RPBE ΔSCF on r²SCAN+rVV10 geometries gives a surface Ti atom (bonded to 9 Ti, and to O of the adsorbate; 0.1 Å above the adsorbate-free surface's top heavy atom; one of 2 alike) beside reacted MeOH (split into CH3O (on Ti) and H (on Ti)) on adsorbate-free Ti (0001) facet (adsorption density 0.84 nm⁻²) (remark: its lab check passed, but had no case like this; other products may be lower) a core-level Ti 2p3/2 binding energy (from the Fermi level, calibrated to one measured line) of 453.80 eV and a core-level Ti 2p3/2 binding-energy shift (relative to the substrate's own line) of 0.06 eV.